ordered Mg0.75Cd0.25Te (P-43m, cubic), phosphorus atom occupying a tellurium lattice site, ordered alloy by DD-RSH-CAM => P–Te nearest-neighbour bond length for charge +3 2.48 Å, off-center displacement of P (charge state +3) 0.77 Å, P–Mg nearest-neighbour bond length for charge +1 2.48 Å, off-center displacement of P (charge state +1) 0.99 Å